crystal; symmetry; case; method; result
PdCu4Sb; F-43m; Co substituting for Cu, 1 in 16; DFT-r2SCAN; "lattice parameter a 6.919 Å; mean dopant–neighbour distance over the 6 closest atoms 2.466 Å; volumetric strain based on volume per atom 0.222 %"
cubic YPo; Fm-3m; Bi_Po center, x_Bi = 12.5%; DFT-r2SCAN; "lattice parameter a 6.340 Å; mean dopant–neighbour distance over the 6 closest atoms 3.059 Å; volumetric strain based on volume per atom 0.165 %"
hexagonal ScV2B6; P6/mmm; -; DFT-r2SCAN; "lattice parameter a 5.239 Å; c 3.181 Å; crystal density 4.649 g/cm³; average nearest-neighbor distance ⟨d_NN⟩ 1.920 Å; min. internuclear distance 1.699 Å"
L12 NbRu3; -; -; DFT-PBEsol; lattice parameter a 3.851 Å
orthorhombic Co5NiB2; Pmn2_1; P_B center (site 2 of 2), site fraction 1/8; DFT-PBEsol; "lattice parameter a 6.544 Å; cell length b 5.202 Å; c 4.339 Å; mean dopant–neighbour distance over the 8 closest atoms 2.180 Å; volumetric strain based on volume per atom 2.196 %"
hexagonal SrPdSb; P6_3/mmc; -; DFT-r2SCAN; "lattice parameter a 4.526 Å; c 9.290 Å"
CrMnIrSi; F-43m; Ni substituting for Si, 1 in 8; DFT-r2SCAN; "lattice parameter a 6.013 Å; mean dopant–neighbour distance over the 8 closest atoms 2.643 Å; volumetric strain based on volume per atom -1.563 %"
VPt3; Pm-3m; As substituting for V, 12.5% As; DFT-r2SCAN; "lattice parameter a 3.910 Å; mean dopant–neighbour distance over the 12 closest atoms 2.806 Å; volumetric strain based on volume per atom 0.719 %"